We ran EAM (force field) on rhombohedral NiAgCu₄Al₂ (#160) (+0.8% uniaxial deformation along [112̄0]) and found that its volume is 13.8 Å³ per atom.
We ran DFT (PBEsol) on Ge2Bi2Te5 (Cm) and found that its volume is 31.3 Å³ per atom.